DFT results

CaPd2Zn2 (100) surface [I4/mmm], 8.2-Å-thick slab; r²SCAN+D3(BJ)-ATM (remark: doubtful: it includes the strain energy of another functional's geometry); specific surface energy 1.27 J/m²
Al3PtSr [Fmm2]; hybrid DFT (HSE06); bulk modulus B 79 GPa
CaGa3Ir (100) surface [I4mm], 6.3-Å-thick slab; hybrid DFT (HSE06) (remark: doubtful: it includes the strain energy of another functional's geometry); specific surface energy 1.04 J/m²
Pb3SSe3Sn [Amm2], neutral S on the Sn site (S_Sn), 32-atom cell, μ_i = μ_i(pure element); SCAN+rVV10 (remark: doubtful: it includes the strain energy of another functional's geometry); defect formation enthalpy ΔH_f 1.94 eV
tetragonal zircon BiO4V, Hf substituting for Bi (Hf_Bi), 1/6 substitution; r²SCAN+D3(BJ)-ATM; net spin magnetic moment per cell 1 Bohr magnetons; largest on-site spin moment 0.324 Bohr magnetons
Ga3NiSn2Y3 [P31m], neutral Y on the Ga site (Y_Ga), 27-atom host supercell; hybrid DFT (HSE06); near-Fermi-level density of states (DOS, window half-width ≈ 0.4 eV) 0.388 states/eV per atom
Ga5P2Sb3 (11-20) surface [R3m], 6.2-Å-thick slab; PET-OMAD-S (machine-learned potential); specific surface energy 0.55 J/m²
PdNi7 [Fm-3m], Au substituting for Pd, 1 in 4; DFT (r2SCAN) (remark: doubtful: the average over energy may be far from the value at the Fermi level itself, and can even change the other way); DOS spin polarization near E_F -74.38 %
Y3PtPd2In3 [P-62m], (10-10) surface, 13.1 Å film; hybrid DFT (HSE06); work function φ 3.44 eV
Cd2Se3TeZn2 [C2], As substituting for Te (As_Te), 1/4 substitution; DFT (LDA) (remark: doubtful: it includes the strain energy of another functional's geometry); substitutional energy 1.42 eV
CoMg2Zn3 [R-3m], neutral Mg on the Co site (Mg_Co), 24-atom host supercell; PBEsol+DMFT; largest long-lived d-shell local moment in the paramagnetic state 0.235 Bohr magnetons; maximum short-time (τ = 0) d-shell moment 1.286 Bohr magnetons
Ag2MgS4Si [I-42m], neutral Mg monovacancy (V_Mg), 32-atom host supercell; DFT (r2SCAN) (remark: doubtful: the moment doesn't fit the electron count, so bands are partly filled on this k-mesh); net spin magnetic moment per cell 1.778 Bohr magnetons; largest on-site spin moment 0.126 Bohr magnetons
GeLa2Ni4Sb3 [P-4m2], As substituting for Sb (As_Sb) (4-fold site), 1/12 substitution; r²SCAN+rVV10; near-Fermi-level density of states (DOS, window half-width ≈ 0.4 eV) 0.508 states/eV per atom
RhCo4 [I4/mmm]; BEEF-vdW (remark: doubtful: it includes the strain energy of another functional's geometry); heat of formation 0.07 eV per atom
InSbSeTe2 [R-3m], sheet, 2 layers; HSE06+D3; calculated electronic band gap 0.91 eV
KAgOsCl6 [P312], I substituting for Cl, 1 in 18; DFT-PBEsol; substitutional energy 0.59 eV
BaTi4S8 [R-3m]; DFT (r2SCAN); near-Fermi-level density of states (DOS, window half-width ≈ 0.4 eV) 0.535 states/eV per atom
AgBaO2 [Cmmm]; DFT-PBEsol (remark: doubtful: it relaxed to a cell whose proportions differ from the given one's by over 8%); near-Fermi-level density of states (DOS, window half-width ≈ 0.4 eV) 0.222 states/eV per atom; Voigt–Reuss–Hill shear modulus 50.65 GPa; VRH-averaged elastic modulus E 129.5 GPa; VRH Poisson's ratio 0.278; longitudinal sound velocity v_l (polycrystalline) 4.830 km s⁻¹; transverse sound velocity v_t of the polycrystalline aggregate 2.676 km s⁻¹
Al3NbRh2 [P4/mmm]; r²SCAN+SOC; calculated electronic band gap 0.00 eV
Sr9Sn3O2 [P-3m1], Bi substituting for Sn (site 2 of 2), 1 in 6; r²SCAN+SOC; substitutional energy 0.00 eV
Hf2NiP (010) surface [P21/m], 5.3-Å-thick slab; DFT-PBEsol; specific surface energy 2.42 J/m²
CaAlSiO4F [C2/c]; DFT (r2SCAN); bulk modulus B 140 GPa
Al3As2P [P63mc]; hybrid DFT (HSE06); calculated largest E_g near the Fermi energy 2.368 eV; calculated energy separation between the highest filled and lowest empty states 2.368 eV
Cu2Te [Cmcm], atomically thin sheet, 2L; DFT (LDA); work function φ 4.65 eV
InSeTl (100) surface [C2/m], 10.8-Å-thick slab; DFT (r2SCAN); calculated electronic band gap 0.40 eV
double perovskite Ba2EuO6Sb, Cs substituting for Ba (Cs_Ba), 1/8 substitution; DFT-PBEsol; near-Fermi-level density of states (DOS, window half-width ≈ 0.4 eV) 0.607 states/eV per atom; DOS spin polarization near E_F 98.90 %; net spin magnetic moment per cell 23 Bohr magnetons; largest on-site spin moment 5.897 Bohr magnetons
Co3RhRu3 (11-20) surface [R3m], 3.9-Å-thick slab; DFT (r2SCAN); near-Fermi-level density of states (DOS, window half-width ≈ 0.2 eV) 1.154 states/eV per atom; DOS spin polarization near E_F -31.79 %; largest on-site spin moment 2.155 Bohr magnetons
As2Ga5N3 [C2]; DFT (r2SCAN); heat of formation -0.36 eV per atom
cuprite Cu2O, Ga substituting for Cu (Ga_Cu), 1/16 substitution; DFT (r2SCAN); substitutional energy 0.17 eV
Ag3F7Fe [Cm], Pd substituting for Ag (Pd_Ag) (7-fold site), 1/9 substitution; DFT (r2SCAN); near-Fermi-level density of states (DOS, window half-width ≈ 0.4 eV) 0.298 states/eV per atom; DOS spin polarization near E_F 49.21 %; net spin magnetic moment per cell 11 Bohr magnetons; largest on-site spin moment 4.108 Bohr magnetons
CsIO6Pd (11-20) surface [P312], 7.7-Å-thick slab; DFT-PBEsol; specific surface energy 1.03 J/m²
La2IrRh3Ga4 [P-4m2], neutral N interstitial, 30-atom cell, from the pure elements; DFT-PBEsol; defect formation enthalpy ΔH_f 0.36 eV